Crystal  Space group  Functional  Remark  Result
Zn3In2Se6  R3  PBEsol  -  second-order elastic constant C44 16.98 GPa; Poisson's ratio (Voigt–Reuss–Hill average) 0.285; polycrystalline longitudinal elastic wave velocity v_l 3.609 km s⁻¹; v_t (polycrystal) 1.978 km s⁻¹; Θ_D (elastic) 224.6 K; directionally averaged hole effective mass (harmonic mean) 0.322 m_0
ordered Mg0.25Hg0.75Se  I-42m  PET-MAD-S 1.6+D3(BJ) (machine-learned potential)  -  second-order elastic constant C44 20.17 GPa; Poisson's ratio (Voigt–Reuss–Hill average) 0.377; polycrystalline longitudinal elastic wave velocity v_l 3.101 km s⁻¹; v_t (polycrystal) 1.379 km s⁻¹; Θ_D (elastic) 151.9 K
MgLaNO  P4/mmm  PBEsol  -  second-order elastic constant C44 83.38 GPa; Poisson's ratio (Voigt–Reuss–Hill average) 0.263; polycrystalline longitudinal elastic wave velocity v_l 6.444 km s⁻¹; v_t (polycrystal) 3.657 km s⁻¹; Θ_D (elastic) 490.1 K
VNi2Si2  P4/mbm  PET-OMat-S (machine-learned potential)  -  second-order elastic constant C44 71.85 GPa; Poisson's ratio (Voigt–Reuss–Hill average) 0.296; polycrystalline longitudinal elastic wave velocity v_l 7.079 km s⁻¹; v_t (polycrystal) 3.811 km s⁻¹; Θ_D (elastic) 557.5 K
L12 PtCu3  -  PBEsol  -  second-order elastic constant C44 97.48 GPa; Poisson's ratio (Voigt–Reuss–Hill average) 0.353; polycrystalline longitudinal elastic wave velocity v_l 4.687 km s⁻¹; v_t (polycrystal) 2.233 km s⁻¹; Θ_D (elastic) 323.6 K
Y2PtPdP2  P-6m2  PET-OMat-S (machine-learned potential)  -  second-order elastic constant C44 45.70 GPa; Poisson's ratio (Voigt–Reuss–Hill average) 0.329; polycrystalline longitudinal elastic wave velocity v_l 4.790 km s⁻¹; v_t (polycrystal) 2.420 km s⁻¹; Θ_D (elastic) 302.3 K
MnPt2Ga  P4/mmm  SevenNet-0 (machine-learned potential)  not the ground state  second-order elastic constant C44 24.48 GPa; Poisson's ratio (Voigt–Reuss–Hill average) 0.450; polycrystalline longitudinal elastic wave velocity v_l 3.627 km s⁻¹; v_t (polycrystal) 1.091 km s⁻¹; Θ_D (elastic) 149.8 K
Cd3Zn2Se2Te3  R3m  Stillinger-Weber (force field)  -  second-order elastic constant C44 21.84 GPa; Poisson's ratio (Voigt–Reuss–Hill average) 0.302; polycrystalline longitudinal elastic wave velocity v_l 3.755 km s⁻¹; v_t (polycrystal) 2.001 km s⁻¹; Θ_D (elastic) 216.4 K